Formula	Case	Functional	Remark	Result
O vacancy with 2 N in place of 2 O beside it near the interface of amorphous Al2O3 on amorphous InGa3Zn2O8	0.3 Å deep in a-InGa3Zn2O8, measured from interface 1	TASK	one site in one model; includes a wider rearrangement of the stack; the same calculation in HSE06 missed its lab check	thermodynamic transition level ε(+3/0) relative to the valence band maximum of amorphous InGa3Zn2O8 1.11 eV
O vacancy with 2 N in place of 2 O beside it near the interface of amorphous HfO2 on amorphous InGa3Zn2O8	0.2 Å deep in a-HfO2, measured from interface 1	HISS	one site in one model; the glass itself may hold the carrier; includes a wider rearrangement of the stack; the same calculation in HSE06 missed its lab check	thermodynamic transition level ε(+2/0) relative to the valence band maximum of amorphous InGa3Zn2O8 3.12 eV